Sc<sub>2</sub>ZrGeO<sub>7</sub> (No. 36)
functional: GGA-PBE
formation energy from the elements: -2.80 eV atom⁻¹